Computed values

When Ba2SrMn2O8 (R-3m) (+0.75% biaxial strain in the (0001) plane) is calculated with DFT-r2SCAN, the atomic volume is 15.2 Å^3/atom.
We ran DFT-PBEsol on orthorhombic Ag2SnSTe2 (Cmc2_1, #36) and found that its atomic volume is 29.1 Å^3/atom.